Crystal & Symmetry & System & Method & Calculated band gap [eV] \\
\hline
triclinic CuMn$_2$As$_2$O$_8$(001) surface & P$\bar{1}$ & 12.3 Å thick film & HSE12 & 3.51 \\
tetragonal SnZr$_2$(101) surface & I4/mcm & 10.9 Å thick film & r2SCAN meta-GGA & 0.00 \\
SrMg2CrN4 & Pmn21 & (110) surface, 8.8 Å film & HISS & 2.67 \\
tetragonal AlCuPd$_2$(100) surface & I4/mmm & 12.0 Å thick film & MS0 & 0.00 \\
NbTi2SiC4 & P3m1 & - & rMS-RPBEl & 0.00 \\
tetragonal Cu$_8$Pt(001) surface & I4/mmm & 7.3 Å thick film & HSE06 hybrid DFT & 0.00 \\
trigonal Al$_3$CoRhRu & P3m1 & - & HSE06 hybrid DFT & 0.00 \\
orthorhombic Al$_2$Au$_3$(100) surface & Pnma & 6.0 Å thick film & HSEsol & 0.00 \\